Calculated properties

Ba2Ag5SbSe5S (space group Cm, no. 8) was studied in DFT-PBEsol, where its directional harmonic mean hole mass ⟨1/mh*⟩⁻¹ equals 0.785 m₀.

Within DFT (r2SCAN), TaMoPd2 (space group Cmmm) is found to have an E_form of -0.1 eV atom⁻¹.

YGaSe2 (space group Pm, no. 6) was studied in DFT-PBEsol, where its mass per unit volume equals 6.145 g/cm3, its nearest-neighbor distance averaged over all atoms equals 2.627 Å, its cell parameter a equals 3.944 Å, its b-axis lattice constant equals 4.060 Å, its c equals 5.683 Å and its conventional-cell β equals 110.0 deg.

LiLa2CuO2S2 (space group P-4m2, no. 115) (+1.6% biaxial strain in the (100) plane) was studied in PBEsol+D3, where its energy difference ΔE with respect to the unstrained lattice equals 4.250 meV/atom and its avg. in-plane stress (+ = tension) equals 2.581 GPa.

Sb2O2S (space group P21/m) was studied in r²SCAN+D4, where its E_form equals -1.0 eV atom⁻¹.

Within GFN1-xTB (tight binding), Si3Ge2Sn (space group I-4m2, no. 119) (-2.4% uniaxial strain along [001]) (remark: without LO-TO splitting) is found to have a highest optical phonon frequency at Γ of 424 cm⁻¹.

Within DFT (r2SCAN), CaRhSi5 (space group P4/mmm, no. 123) is found to have a DOS within ~0.2 eV of EF of 0.311 states/eV per atom.

Ga2Al2N3As (space group P3m1, no. 156) (at 5 GPa) was studied in hybrid DFT (HSE06) (remark: without LO-TO splitting), where its highest optical phonon frequency at Γ equals 737 cm⁻¹.

Li2YInSeS3 (space group Pm, no. 6) was studied in DFT-PBEsol (remark: doubtful), where its orientationally averaged electronic relative permittivity εr,∞ equals 7.226 and its static refractive index n(0) averaged over directions equals 2.688.

Within DFT (r2SCAN), Cu2GaAlTe4 (space group I-4) is found to have a me* of 0.23 m₀.

Within MACE-MPA-0 (machine-learned potential), Ag3AsO4 (space group R3c, no. 161) is found to have an E_form of -0.8 eV atom⁻¹. In experiments on Ag3AsO4 (P-43n), the formation enthalpy is -634.6 kJ/mol.

InGaAlBSb4 (space group I-4, no. 82) was studied in rev-vdW-DF2 (remark: doubtful: the gap is so narrow that the bands may be inverted), where its directional harmonic mean hole mass ⟨1/mh*⟩⁻¹ equals 0.048 m₀.

Within TPSS, PbH2CdO2Cl2 (space group P3m1) is found to have a directional harmonic mean hole mass ⟨1/mh*⟩⁻¹ of 1.664 m₀.

LiAg3I4 (space group I-42m, no. 121) was studied in GFN1-xTB (tight binding), where its atomic volume equals 34 Å³ per atom.

Within mBEEF, CdPbSSe (space group R3m) is found to have a me* of 0.75 m₀.

Within hybrid DFT (HSE06), Sr4CaS5 (space group I4/mmm, no. 139) is found to have an elastic-constant Debye temperature TD of 354.5 K.

Within optB88-vdW, Li2TlBiBr6 (space group R-3, no. 148) is found to have an atomic volume of 34 Å³ per atom.

Within MACE-MPA-0 (machine-learned potential), cubic CdTe (+1.6% uniaxial strain along [110]) is found to have an energy difference ΔE with respect to the unstrained lattice of 0.942 meV/atom and a stress along the uniaxial loading direction (positive for tension) of 0.512 GPa.

HgZn3S2Te2 (space group P3m1, no. 156) was studied in r²SCAN+SOC, where its E_form equals -0.5 eV atom⁻¹.

Ti2MoS5Se (space group Cm, no. 8) (on the lattice of W2MoS5Se) was studied in DFT (r2SCAN), where its calculated band gap equals 0.0 eV.

Within DFT-PBEsol, Sc2AlN3 (space group P21/m, no. 11) is found to have an E_form of -1.8 eV atom⁻¹.

Within r²SCAN+D3(BJ), InGa5Se5S (space group Cm, no. 8) (at 1 GPa) is found to have a lowest q = 0 optical phonon frequency ν_opt (minus sign if imaginary) of 56.18 cm⁻¹.

As3GaN4 (space group P3m1, no. 156) was studied in LAK, where its calculated band gap equals 0.0 eV.

CsNaMoCl6 (space group P312, no. 149) (-2.4% biaxial strain in the (0001) plane) was studied in r²SCAN+rVV10, where its maximum spin magnetic moment on a single atom equals 1.519 μ_B.

Within hybrid DFT (HSE06), Hf2Au3 (space group P4/nmm) is found to have a calculated band gap of 0.0 eV.

ZnGaAlS2O2 (space group C2, no. 5) was studied in DFT (r2SCAN), where its me* equals 0.31 m₀.

Within DFT (r2SCAN), Al2CO (space group P-4m2, no. 115) (+2% biaxial strain in the (001) plane) is found to have a cell parameter a of 3.338 Å, a c of 4.015 Å, a mass per unit volume of 3.043 g/cm3, a nearest-neighbor distance averaged over all atoms of 1.939 Å, a shortest bond length from O to its first coordination sphere of 1.965 Å and a longest O bond length in the first coordination shell of 1.965 Å. Experiment gives unstrained Al2CO (wurtzite type, P63mc) a density of 3.09 g/cm³ (X-ray density, x-ray diffraction).

Ti2Ru3P2 (space group R3m, no. 160) was studied in DFT-PBEsol, where its atomic volume equals 14 Å³ per atom.

Be4Se3O (space group P-43m, no. 215) (+2% uniaxial strain along [110]) was studied in DFT-PBEsol, where its atomic volume equals 14 Å³ per atom.

Within DFT-PBEsol, NaLaSeS (space group C2/m, no. 12) is found to have an E_form of -1.8 eV atom⁻¹.

Na2PbGeS4 (space group I-42m, no. 121) was studied in PET-OMat-S (machine-learned potential), where its E_form equals -0.7 eV atom⁻¹.

Within hybrid DFT (HSE06), AlPt2Si2 (space group C2/m, no. 12) is found to have an E_form of -0.7 eV atom⁻¹.